Computed values

compound & space group & case & functional & remark & result \\
\hline
0.5 ML O(3-fold hollow)/Mo(110)-(2×1) & - & C atom (bonded to 2 O and C) of intact adsorbed CF3COOH, coverage 0.89 per nm² & PBEsol ΔSCF on r2SCAN+rVV10 geometries & not checked against measurements; at best metastable, as a reacted form is lower & core-level C 1s binding-energy shift (relative to C bonded to 2 O and C in gaseous CF3COOH, after adding the adsorbate-free surface's work function) -3.58 eV \\
α-cristobalite SiO$_2$(101) surface with a single-silanol density of 4.9 nm⁻² & - & reaction O-Zr(NEtMe)3* + NH3 → O-Zr(NH2)(NEtMe)2* + HNEtMe (co-reactant's ligand exchange; following O-H* + Zr(NEtMe)4 → O-Zr(NEtMe)3* + HNEtMe; the grafted Zr is bonded to one O and one OH of the surface), 1.63 nm² cell & RPBE//r2SCAN+rVV10 & r2SCAN+rVV10 missed its lab check on barriers; a lower path may exist & activation barrier (from the adsorbed state) 0.40 eV; transition-state energy (relative to the separated reactants) 0.19 eV; reverse barrier (from an intermediate) 0.34 eV; overall barrier (largest rise from any state to a later one, desorption included) 0.40 eV \\
HBr* dissociation to Br* and H* on the W(110) surface & - & - & harmonic transition-state theory on optB88-vdW//rev-vdW-DF2 & the same calculation in rev-vdW-DF2 missed its lab check on barriers; the saddle is mainly another motion than the bond's breaking & log10 of the forward rate constant in s⁻¹ (200 °C) 11.9; log10 of the forward rate constant in s⁻¹ (300 °C) 11.9; log10 of the forward rate constant in s⁻¹ (400 °C) 12.0; log10 of the backward rate constant in s⁻¹ (300 °C, per site at unit coverages) -8.2; log10 of the reaction probability per collision from the gas (300 °C) 0.0 \\
one Ne atom on free-standing monolayer 1H-WSe2 with two Se vacancies, one in each face and as close as they can be & - & at the transition state for passing through & r2SCAN+rVV10 & bonds of the sheet break open; new bonds form within the sheet & distance from the sheet's mid-plane 0.13 Å; lateral distance from the defect's centre 1.03 Å; Bader charge of Ne -0.11 e; shortest distance from the guest Ne to the sheet's W 2.38 Å; widening of the opening (mean in-plane move of the nearest atoms away from the guest) 0.84 Å; largest displacement of an atom of the sheet 1.80 Å \\
CO$_2$ adsorption complex on clean Co(0001) & - & coverage 1.19 per nm², intact & r2SCAN+rVV10 & - & deformation energy of the surface 0.00 eV; deformation energy of the adsorbate 0.00 eV; interaction energy of the deformed adsorbate and surface -0.23 eV; nonlocal dispersion term of the adsorption energy -0.15 eV; zero-point energy change on adsorption 0.00 eV; highest harmonic wavenumber of the adsorbate 2383 cm-1 \\
gas-phase addition pathway from VOCl$_3$ + H$_2$O to V(OH)$_2$Cl$_3$ & - & - & transition-state theory with Eckart tunneling on r2SCAN-D4//ωB97X-D3(BJ) & not checked against measurements; may be far slower at low pressure & log10 of the rate constant in cm³ molecule⁻¹ s⁻¹ (100 °C, high-pressure limit) -27.9; log10 of the rate constant in cm³ molecule⁻¹ s⁻¹ (200 °C, high-pressure limit) -25.0; log10 of the rate constant in cm³ molecule⁻¹ s⁻¹ (300 °C, high-pressure limit) -23.0; log10 of the rate constant in cm³ molecule⁻¹ s⁻¹ (400 °C, high-pressure limit) -21.5 \\
CH$_3$CCH/IrAl(110) with mixed Al/Ir termination & - & - & rev-vdW-DF2 & this method missed its lab check & adsorption energy (negative if bound) -2.69 eV; formation energy (against CH4(g) and H2(g)) 2.15 eV \\
SiH$_3$(NiPr$_2$) adsorbate on a clean amorphous InGaZnO$_4$ substrate & - & coverage 0.86 per nm², intact & r2SCAN+rVV10 & not checked against measurements; partly dissociated, with a bond stretched by over 18%; one small patch, and a learned potential made the glass; at best metastable, as a reacted form is lower in r2SCAN+rVV10; a bond of the surface opens & adsorption energy (negative if bound) -1.79 eV \\
amorphous Al2O3 with 7.2 OH per nm² & - & 1,2-ethanedithiol adsorbed, 1.11 nm² cell & rev-vdW-DF2//r2SCAN+rVV10 & not checked against measurements; one patch of a glass that a learned potential made; the slab has a lower form & molecular adsorption energy (negative if bound) -0.99 eV \\
cuprite Cu$_2$O & - & S$_\text{O}$ center & HSE06 & - & distance from the S atom to its nearest neighbour, Cu (charge 0) 2.09 Å; displacement of the S atom from the lattice site (charge 0) 0.02 Å \\
Ge–S hydrolysis (cluster: GeH$_2$(OH)-SGeH$_3$, model for: GeS$_2$, reagent and solvent: water) & - & 3 further explicit waters, in pure water, an alternative to the lowest path found, direct path with no adduct & ωB97M-V/SMD//B3LYP-D4 & this method missed its lab check & Gibbs energy barrier at 25 °C (largest rise from the reactants or any minimum reached first) 102.0 kJ/mol \\
gaseous CNMe⁻ & - & doublet, in loosely held pieces, anion of: methyl isocyanide & ωB97X-D3(BJ) & the ion is at best metastable & Hirshfeld charge on the N atom -0.47 e; Hirshfeld spin population on the N atom 0.00 \\
amorphous WO3 with 4.1 OH per nm² (a model of tungsten's native oxide) & - & HfCl4 adsorbed on a full inhibitor layer of bis(dimethylamino)dimethylsilane (bound by SiMe2(NMe2)2 + 2 H* → SiC4H13N* + C2H7N; 2.0 per nm²), 1.46 nm² cell & r2SCAN+rVV10 & not checked against measurements; one patch of a glass that a learned potential made; other bonds change too & molecular adsorption energy (negative if bound) -1.33 eV \\
aqueous conversion of [MoO(OH)3(H2O)] (distorted trigonal bipyramidal, doublet) to [MoO(OH)3(H2O)2] (octahedral, doublet) & - & balanced by liquid water & PBE0-D3(BJ)/SMD//B3LYP-D4 with no outer waters & not checked against measurements & standard Gibbs energy change at 25 °C 17.5 kJ/mol \\
third transition state in the aqueous cleavage of the Si-O bond of SiF3-OSO2OH (a cluster model of SiO2 in sulfuric acid) by HF2⁻ & - & 3 further explicit waters, etchant at 1 mol/L, associative path; at this point: Si-O breaks and 2 H transfers & B3LYP-D4/C-PCM & - & Si-O distance (bond to the leaving group) 2.993 Å; magnitude of the imaginary frequency 50 cm-1 \\
diamond cubic Si & Fd-3m & interstitial N, in the lowest form on its migration path & PBEsol & the same calculation in r2SCAN missed its lab check & lowest principal value of the elastic dipole (positive if it expands the crystal) (charge -1, Fermi level at the valence band top) -0.1 eV; middle principal value of the elastic dipole (positive if it expands the crystal) (charge -1, Fermi level at the valence band top) 0.0 eV; highest principal value of the elastic dipole (positive if it expands the crystal) (charge -1, Fermi level at the valence band top) 15.2 eV \\
InNi$_2$La$_2$ & P4/mbm & r2SCAN structure & HSE06 + Boltzmann transport with a constant mean free path & the same calculation in r2SCAN missed its lab check; the mean Hall coefficient's sign depends on the scattering that is assumed & ordinary weak-field Hall coefficient at 295 K (negative if electron-like) (field along a) 2.43 ×10⁻¹⁰ m³/C; ordinary weak-field Hall coefficient at 295 K (negative if electron-like) (field along c) 2.03 ×10⁻¹⁰ m³/C; ordinary weak-field Hall coefficient at 295 K (negative if electron-like) (averaged over directions) 2.29 ×10⁻¹⁰ m³/C \\
β-Si3N4(0001) with 6.0 NH2 and 6.0 NH per nm² & - & surface N atom (bonded to 2 Si, and to Hf of the adsorbate; 1.5 Å below the adsorbate-free surface's top heavy atom) beside the adsorbed product of the step N-H* + HfBr4 → N-HfBr3* + HBr, coverage 0.67 per nm² & HSE06 ΔSCF on r2SCAN+rVV10 geometries & its lab check passed, but had no case like this; the product may have lower forms & core-level N 1s binding energy (from the vacuum level of the adsorbate-free surface, calibrated to one measured line) 399.93 eV; core-level N 1s binding-energy shift (relative to the substrate's own line) -0.50 eV \\
isolated neutral Nb–Ba diatomic system & - & lowest electronic state found, the interaction energy over the bare nuclei's repulsion & scalar-relativistic r2SCAN & not checked against measurements & screening function (2.4 Å apart) -7.91e-05; screening function (2.6 Å apart) -0.000123 \\
rhombohedral YOF & - & Sb$_\text{Y}$ center & DD-RSH-CAM & the host's gap may be too wide & transition level above valence band (+2/0) 3.82 eV; transition level below conduction band (+2/0) 4.70 eV \\
one Mn atom adsorbed on free-standing monolayer h-BN with a six-atom (one-ring) hole whose 6 rim atoms are each capped by one H & - & where it lands & r2SCAN+rVV10 & this method missed its lab check & distance from the sheet's mid-plane 2.89 Å \\
monoclinic (P21/c) HfO2 with Ce on 6.25% of the cation sites & - & stress-free, one quasi-random Hf30Ce2O64 cell & LDA & - & shortest edge of the pseudocubic cell 5.079 Å; middle edge of the pseudocubic cell 5.163 Å; longest edge of the pseudocubic cell 5.238 Å \\
H$_2$SO$_4$-assisted hydrolysis of the Si–O bond in the SiO$_2$ cluster model Si(OSiH$_3$)$_2$(OH)-OSiH$_3$ in aqueous solution & - & 3 further explicit waters, etchant at 1 mol/L, its parts already together, associative path & ωB97M-V/SMD//B3LYP-D4 & this method missed its lab check & gas-phase electronic part of the Gibbs energy barrier at 25 °C -30.1 kJ/mol; continuum solvation part of the Gibbs energy barrier at 25 °C 39.6 kJ/mol; zero-point part of the Gibbs energy barrier at 25 °C 2.2 kJ/mol; thermal enthalpy part of the Gibbs energy barrier at 25 °C -3.4 kJ/mol; entropic (-TΔS) part of the Gibbs energy barrier at 25 °C 65.3 kJ/mol \\
amorphous In-Ga-Zn-O (In:Ga:Zn = 1:1:4) & - & Ga atom (bonded to 4 O; 3.43 Å from the defect) at an O vacancy holding two H (charge +2; as one H on metal and a hydroxyl; the missing O was bonded to 2 Ga and 1 Zn; nearest metals Ga at 1.8 Å, Zn at 1.9 Å, Ga at 2.0 Å, Ga at 3.2 Å and Ga at 3.4 Å) & HSE06 on r2SCAN geometries & such values missed their lab check; a learned potential made the glass & quadrupole coupling C_Q of ⁷¹Ga 35.1 MHz \\